Task: estimate the DFT (r2SCAN) result for La3RuAl in P-1, triclinic.
Answer: real part of the dielectric constant at a wavelength of 633 nm -3.1 and ε_2 at 633 nm 21

Task: estimate the DFT (r2SCAN) result for Ca4PdAg3 in Pmm2, orthorhombic.
Answer: formation energy from the elements -0.40 eV/atom

Task: estimate the DFT (r2SCAN) result for Zr13In3 in Amm2, orthorhombic.
Answer: average Bader volume of Zr 21.7 Å3 and average Bader volume of In 27.8 Å3

Task: estimate the DFT (r2SCAN) result for La2PN in P2/c.
Answer: bandgap pressure coefficient α_P -54.9 meV/GPa, computed dE_g/d ln V 2.97 eV, computed direct band gap deformation potential ∂E_g,dir/∂ln V 2.80 eV and K 54.0 GPa

Q: What does DFT (r2SCAN) give for BaAg3In2 in P6/mmm, hexagonal?
A: The imaginary part of the interband dielectric function at 3 eV is 5.9 and the imaginary part of the interband dielectric function at 5 eV is 4.0.

Task: estimate the DFT (r2SCAN) result for SrRh4Sn6 in I-42m.
Answer: strontium electric field gradient (V_zz) 8.30 ×10²¹ V/m², (V_xx − V_yy)/V_zz at the Sr site 0.00, magnitude of e²qQ/h at the Sr site 61.2 MHz, maximum strontium nuclear quadrupole resonance (NQR) frequency 10.2 MHz, rhodium electric field gradient (V_zz) -4.92 ×10²¹ V/m² and (V_xx − V_yy)/V_zz at the Rh site 0.62

Q: What does hybrid DFT (HSE06) give for anhydrous guanine (C5H5N5O)?
A: The computed minimum direct band gap is 3.92 eV and the computed band gap with SOC is 3.92 eV.

Task: estimate the DFT (r2SCAN) result for Ba2CaAlSi2 in Ibam.
Answer: formation energy from the elements -0.43 eV/atom